Simulation summary

Crystal; Symmetry; Functional; Remark; Mixing enthalpy with respect to R32 InScO3 and R32 AlScO3 [meV atom⁻¹]
AlInSc2O6; R3; SCAN; doubtful: it includes the strain energy of another functional's geometry; -7.086